Computed values

1. 2H-NbLiS₂, -1% uniaxial strain along [0001]: hybrid DFT (HSE06) calculated direct band gap 2.184 eV
2. CdBeSSe (space group P3m1), -2.25% biaxial strain in the (0001) plane, other dimensions held: PBE0@PBE calculated direct band gap 2.528 eV
3. GaAs (gallium(III) arsenide): HSE06@PBE calculated direct band gap 1.129 eV [measured: band gap = 1.43 eV (sphalerite, at Γ)]
4. MgO (magnesia), +2.25% shear strain between [001] and [110]: HSE06@PBE calculated direct band gap 6.380 eV [measured: unstrained MgO (Fm-3m): band gap = 7.6 eV]